Calculated properties

SrMg₆Al₂ (P4/mmm) (+1.5% biaxial strain in the (001) plane) was studied in HSE06, where its calculated band gap equals 0.00 eV.
La₃RuSn (Pm-3m) was studied in HSE12s, where its density of states N(E) averaged over approximately EF ± 0.2 eV equals 0.410 states/eV per atom.
Within r2SCAN+rVV10, CaZrN₂ (R-3m) (on the lattice of SrZrN2) is found to have a calculated lowest direct band-gap energy E_dir of 1.536 eV.
Zr₃TaSi₄C₈ (P1) was studied in WC, where its density of states N(E) averaged over approximately EF ± 0.4 eV equals 0.193 states/eV per atom.